First-principles data

Q: What does HSE06 hybrid DFT give for the (001) surface of Ag4SiO4 in P42/n (4.6 Å film)?
A: The surface energy is 0.59 J/m².

Q: What does HSE06+D3(BJ) give for O-site N in HHgOF in No. 19 (substitution level 1/8)?
A: The calculated gap between filled and empty levels is 1.445 eV, the net spin moment of the cell is 1 μB and the largest spin moment on one atom is 0.311 μB.